First-principles data

MnPt7Ge2 (100) (I4/mmm) (5.9 Å thick layer) was studied in DFT (PBEsol), where its net magnetization equals 0.40 μ_B/atom.
Co6Ni3Cu (Amm2) was studied in HSEsol, where its net magnetization equals 1.41 μ_B/atom.
The (010) surface of Ru3Pt2Ni (Cm) (6.8 Å film) was studied in r2SCAN meta-GGA, where its net magnetization equals 0.51 μ_B/atom.
Within r2SCAN meta-GGA, FeIr2 (C2/m) (remark: not the ground state) is found to have a net magnetization of 1.11 μ_B/atom.
Within optB88-vdW, Co2PtNiCu4 (P3m1) is found to have a net magnetization of 0.42 μ_B/atom.
Within DFT-LDA, Fe2Pd12ZnHg (I4/mmm) is found to have a net magnetization of 0.52 μ_B/atom.
ErCuAl (P-62m) was studied in r2SCAN meta-GGA, where its net magnetization equals 1.00 μ_B/atom. When it is measured, the saturation moment per atom is 2.42 μB (Fe2P type, printed per rare-earth atom).
Within DFT (PBEsol), TiVRuSn (110) (F-43m) (6.7 Å thick layer) is found to have a net magnetization of 0.63 μ_B/atom.
BaOsFeO6 (11-20) (P312) (10.2 Å thick layer) was studied in DFT (PBEsol) (remark: doubtful), where its net magnetization equals 0.33 μ_B/atom.
Within r2SCAN meta-GGA, the (10-11) surface of Nb6Mn7 (R-3m) (8.2 Å film) (remark: doubtful) is found to have a net magnetization of 1.01 μ_B/atom.
FePd3Cu (100) (Cmcm) (3.9 Å thick layer) was studied in r2SCAN+rVV10, where its net magnetization equals 0.92 μ_B/atom.
Fe4CoSi (110) (P4/mmm) (7.9 Å thick layer) was studied in DFT (PBEsol), where its net magnetization equals 1.69 μ_B/atom.
Fe5Ir (P4/mmm) was studied in HSE06 hybrid DFT, where its net magnetization equals 2.60 μ_B/atom.
Within r2SCAN-L, WMo2Cr (F-43m) (remark: doubtful) is found to have a net magnetization of 0.06 μ_B/atom.
Within MS0, Cu2MoCl6 (R3) is found to have a net magnetization of 0.22 μ_B/atom.
Within r2SCAN meta-GGA, the (100) surface of Cs2NiCl5 (I4mm) (7.2 Å film) is found to have a net magnetization of 0.12 μ_B/atom.
Within DFT (PBEsol), the (110) surface of TiAu3Zn2 (P4/mmm) (8.6 Å film) is found to have a net magnetization of 0.15 μ_B/atom.
Cr2TaNbC4 (11-20) (R-3m) (7.7 Å thick layer) was studied in HISS, where its net magnetization equals 0.63 μ_B/atom.
An ultrathin sheet of CoFCl (P21/m) (1-layer-thick film) was studied in rVV10, where its net magnetization equals 1.00 μ_B/atom.
Ni5Sn (100) (Cmmm) (5.5 Å thick layer) was studied in HSE06 hybrid DFT, where its net magnetization equals 0.61 μ_B/atom.
FeCoB2 (Amm2) was studied in r2SCAN meta-GGA (remark: doubtful), where its net magnetization equals 0.12 μ_B/atom.
Within WC, Fe2O3 (R-3c) is found to have a net magnetization of 0.40 μ_B/atom. Measurements on it find a saturation moment per atom of 0.002 μB (α (hematite), in a saturating field, along perpendicular to [111], weak ferromagnetic moment of canted antiferromagnet).
Within BLYP+SOC, Tl2RuCl2Br4 (001) (C2/m) (5.8 Å thick layer) is found to have a net magnetization of 0.22 μ_B/atom.
Ba2NiF6 (0001) (P-3m1) (9.0 Å thick layer) was studied in LDA+U, where its net magnetization equals 0.22 μ_B/atom.
Ni10HgAu (C2/m) was studied in DFT (PBEsol), where its net magnetization equals 0.42 μ_B/atom.
Within DFT (PBEsol), BaEu2NiO5 (100) (Immm) (3.8 Å thick layer) is found to have a net magnetization of 1.56 μ_B/atom.
CaMnFeSi2 (I-4m2) was studied in optB86b-vdW, where its net magnetization equals 0.66 μ_B/atom.
Within r2SCAN meta-GGA, CoCu2Al2 (I4mm) is found to have a net magnetization of 0.15 μ_B/atom.
Within r2SCAN+rVV10, Co3Pd2Ni3 (11-20) (R3m) (5.1 Å thick layer) is found to have a net magnetization of 1.14 μ_B/atom.
CoNi2Cu2Al5 (110) (P4mm) (8.2 Å thick layer) was studied in optPBE-vdW, where its net magnetization equals 0.03 μ_B/atom.
Within DFT (PBEsol), Ca3CrN3 (001) (Cmcm) (12.5 Å thick layer) (remark: doubtful) is found to have a net magnetization of 0.12 μ_B/atom.
Within r2SCAN meta-GGA, Fe2Pd3Ni (100) (C2/m) (11.8 Å thick layer) is found to have a net magnetization of 1.44 μ_B/atom.